DFT results

Calculations on a Zr atom (bonded to 7 O at 2.09 to 2.32 Å; 3.8 Å from the defect's centre; 3.6 Å into the orthorhombic Hf0.5Zr0.5O2 from the interface) at interstitial H (charge +1; 2.2 Å into the orthorhombic Hf0.5Zr0.5O2 from the interface) in a stack of o-phase Hf0.5Zr0.5O2(100) on an amorphous SiO2 layer with r²SCAN ΔSCF on HSE06 geometries (remark: atoms' shifts narrowly missed their lab check; one small model of the interface; the alloy is an ordered stand-in) yield a Zr 3d core-level shift (CLS) referenced to the same atom in the defect-free cell of 0.25 eV.
With r²SCAN ΔSCF, we obtain for a complex of an oxygen self-interstitial and a silicon substitutional on zirconium in monoclinic ZrO2 [P2_1/c] (charge -2, on the O site with 3 Zr at 2.05 to 2.16 Å, atom: Zr with 8 O at 2.05 to 2.36 Å, 1.9 Å from the defect) (remark: such values missed their lab check, which had only other elements) a ΔEB(Zr 3d) relative to the perfect crystal of -0.47 eV, an initial-state component of the zirconium 3d XPS chemical shift, referenced to the defect-free host of -0.38 eV and a screening contribution to the Zr 3d binding-energy shift with respect to the pristine crystal of -0.09 eV.